First-principles data

Formula; System; Method; Remark; Result
heavily tellurium-doped 4H-SiC (P6_3mc) with 1.56% carbon-site substitution (7.6×10²⁰ cm⁻³); q = 0 dopants repeated periodically, hexagonal site bonded to 4 Si, r2SCAN lattice constants of the undoped host, Cₛ site symmetry, spin-orbit omitted; TASK on r2SCAN geometries; "not checked against measurements; another form is close in energy, and other methods may prefer it; the valence band edge is ill-defined"; "theoretical second in-gap impurity band from the bottom, centroid E − E_VBM 2.20 eV; theoretical E_min − E_VBM of the second-lowest impurity band in the gap 1.86 eV; theoretical top of the second-lowest impurity band in the gap above the valence band edge 2.35 eV; filling fraction of the second-lowest in-gap impurity band 100 %; Te weight of the second-lowest in-gap impurity band 5 %; Te neighbor projection of the second-lowest in-gap impurity band 24 %"
heavily antimony-doped GaN (P63mc, 2.78% of the nitrogen replaced, 1.2×10²¹ dopant atoms/cm³); periodic dopants in the neutral charge state, lattice vectors of the r2SCAN-relaxed undoped host, spin-orbit effects omitted; LAK on r2SCAN geometries; not checked against measurements; "theoretical second in-gap impurity band from the bottom, centroid E − E_VBM 1.14 eV; theoretical E_min − E_VBM of the second-lowest impurity band in the gap 1.01 eV; theoretical top of the second-lowest impurity band in the gap above the valence band edge 1.33 eV; filling fraction of the second-lowest in-gap impurity band 100 %; Sb weight of the second-lowest in-gap impurity band 37 %; Sb neighbor projection of the second-lowest in-gap impurity band 17 %"
rutile GeO2 (P42/mnm) with Ce on 6.25% of the Ge sites (2.2×10²¹ cm⁻³); periodic array of neutral dopants, at the undoped r2SCAN lattice, site symmetry mmm, no spin-orbit coupling; TASK on r2SCAN geometries; "not checked against measurements; another form is close in energy, and other methods may prefer it"; "theoretical second in-gap impurity band from the bottom, centroid E − E_VBM 3.68 eV; theoretical E_min − E_VBM of the second-lowest impurity band in the gap 3.66 eV; theoretical top of the second-lowest impurity band in the gap above the valence band edge 3.70 eV; filling fraction of the second-lowest in-gap impurity band 0.0 %; Ce weight of the second-lowest in-gap impurity band 91 %; Ce neighbor projection of the second-lowest in-gap impurity band 6 %"